AsRuTa in Pnma, start: HSE06 by G₀W₀@HSE06 with spin-orbit coupling -> energy margin of the class assignment at the G0W0 level 0.63 eV, signed inversion gap at the G0W0 level (negative when bands are inverted) -0.63 eV, persistent inversion energy in the single-shot GW approximation 0.00 eV
In$_{3}$Li$_{3}$Sn$_{5}$ in P$\bar{4}$3m, start: HSE06 by G₀W₀@HSE06 with spin-orbit coupling -> energy margin of the class assignment at the G0W0 level 0.57 eV, signed inversion gap at the G0W0 level (negative when bands are inverted) -0.57 eV, persistent inversion energy in the single-shot GW approximation -0.57 eV
B$_{4}$WY in Cmmm, start: HSE06 by G₀W₀@HSE06 with spin-orbit coupling -> energy margin of the class assignment at the G0W0 level 0.80 eV, signed inversion gap at the G0W0 level (negative when bands are inverted) 0.80 eV
GaGe3Sb in Imma, start: r²SCAN by G0W0's levels and their symmetry (from r2SCAN, with HSE06's spin-orbit coupling) -> energy margin of the class assignment at the G0W0 level 0.39 eV, signed inversion gap at the G0W0 level (negative when bands are inverted) -0.39 eV
HgSnSr in P6$_{3}$mc, start: HSE06 by G₀W₀@HSE06 with spin-orbit coupling -> energy margin of the class assignment at the G0W0 level 1.18 eV, signed inversion gap at the G0W0 level (negative when bands are inverted) -1.18 eV, persistent inversion energy in the single-shot GW approximation -1.18 eV
Bi2Sb2Se3 in R-3m, start: HSE06 by G₀W₀@HSE06 with spin-orbit coupling -> energy margin of the class assignment at the G0W0 level 1.14 eV, signed inversion gap at the G0W0 level (negative when bands are inverted) -1.24 eV, persistent inversion energy in the single-shot GW approximation -1.14 eV
As$_{2}$Au$_{2}$LaNa in Pnnm, start: r²SCAN by G0W0's levels and their symmetry (from r2SCAN, with HSE06's spin-orbit coupling) -> energy margin of the class assignment at the G0W0 level 0.75 eV, signed inversion gap at the G0W0 level (negative when bands are inverted) -0.99 eV
GePo$_{2}$Sb$_{2}$Se$_{2}$ in R$\bar{3}$m, start: HSE06 by G₀W₀@HSE06 with spin-orbit coupling -> energy margin of the class assignment at the G0W0 level 0.30 eV, signed inversion gap at the G0W0 level (negative when bands are inverted) -0.30 eV, persistent inversion energy in the single-shot GW approximation -0.30 eV
HgTe in P42/mnm, start: HSE06 by G₀W₀@HSE06 with spin-orbit coupling -> energy margin of the class assignment at the G0W0 level 0.03 eV, signed inversion gap at the G0W0 level (negative when bands are inverted) -0.21 eV, persistent inversion energy in the single-shot GW approximation -0.03 eV
Se$_{4}$Sn$_{3}$Sr in Pm$\bar{3}$m, start: HSE06 by G₀W₀@HSE06 with spin-orbit coupling -> energy margin of the class assignment at the G0W0 level 0.01 eV, signed inversion gap at the G0W0 level (negative when bands are inverted) -0.16 eV, persistent inversion energy in the single-shot GW approximation -0.01 eV
BiGeTe3 in P-31m, start: HSE06 by G₀W₀@HSE06 with spin-orbit coupling -> energy margin of the class assignment at the G0W0 level 0.24 eV, signed inversion gap at the G0W0 level (negative when bands are inverted) 0.24 eV
In4Bi3Sb in P-43m, start: HSE06 by G₀W₀@HSE06 with spin-orbit coupling -> energy margin of the class assignment at the G0W0 level 1.51 eV, signed inversion gap at the G0W0 level (negative when bands are inverted) -1.51 eV, persistent inversion energy in the single-shot GW approximation -1.51 eV
LiN$_{4}$Ta$_{3}$ in Pnnm, start: HSE06 by G₀W₀@HSE06 with spin-orbit coupling -> energy margin of the class assignment at the G0W0 level 0.72 eV, signed inversion gap at the G0W0 level (negative when bands are inverted) -0.72 eV, persistent inversion energy in the single-shot GW approximation -0.72 eV
Na$_{2}$SnZn in P6$_{3}$/mmc, start: HSE06 by G₀W₀@HSE06 with spin-orbit coupling -> energy margin of the class assignment at the G0W0 level 0.53 eV, signed inversion gap at the G0W0 level (negative when bands are inverted) 0.53 eV
Ge$_{4}$Sr in R$\bar{3}$m, start: HSE06 by G₀W₀@HSE06 with spin-orbit coupling -> energy margin of the class assignment at the G0W0 level 0.30 eV, signed inversion gap at the G0W0 level (negative when bands are inverted) -0.30 eV, persistent inversion energy in the single-shot GW approximation -0.30 eV
tetradymite-type Sb2Te2S in R-3m, start: HSE06 by G₀W₀@HSE06 with spin-orbit coupling -> energy margin of the class assignment at the G0W0 level 0.16 eV, signed inversion gap at the G0W0 level (negative when bands are inverted) 0.16 eV
Ba$_{3}$Ge$_{2}$Sn$_{4}$ in P$\bar{3}$m1, start: HSE06 by G₀W₀@HSE06 with spin-orbit coupling -> energy margin of the class assignment at the G0W0 level 0.80 eV, signed inversion gap at the G0W0 level (negative when bands are inverted) -0.92 eV, persistent inversion energy in the single-shot GW approximation -0.80 eV
BiSb in C2/m, start: HSE06 by G₀W₀@HSE06 with spin-orbit coupling -> energy margin of the class assignment at the G0W0 level 0.59 eV, signed inversion gap at the G0W0 level (negative when bands are inverted) -0.59 eV, persistent inversion energy in the single-shot GW approximation -0.59 eV
AgBiHgSnSr$_{2}$ in P3m1, start: HSE06 by G₀W₀@HSE06 with spin-orbit coupling -> energy margin of the class assignment at the G0W0 level 0.12 eV
CdGa$_{2}$Sb$_{4}$Sn in I$\bar{4}$, start: HSE06 by G₀W₀@HSE06 with spin-orbit coupling -> energy margin of the class assignment at the G0W0 level 0.05 eV, signed inversion gap at the G0W0 level (negative when bands are inverted) 0.05 eV
BaMgPb in P4/nmm, start: HSE06 by G₀W₀@HSE06 with spin-orbit coupling -> energy margin of the class assignment at the G0W0 level 0.04 eV, signed inversion gap at the G0W0 level (negative when bands are inverted) -0.04 eV, persistent inversion energy in the single-shot GW approximation -0.04 eV
BiSbTe$_{3}$ in P2$_{1}$/m, start: HSE06 by G₀W₀@HSE06 with spin-orbit coupling -> energy margin of the class assignment at the G0W0 level 0.03 eV, signed inversion gap at the G0W0 level (negative when bands are inverted) -0.03 eV, persistent inversion energy in the single-shot GW approximation -0.03 eV
Pb4OS3 in Pm-3m, start: HSE06 by G₀W₀@HSE06 with spin-orbit coupling -> energy margin of the class assignment at the G0W0 level 0.93 eV, signed inversion gap at the G0W0 level (negative when bands are inverted) -0.93 eV, persistent inversion energy in the single-shot GW approximation 0.00 eV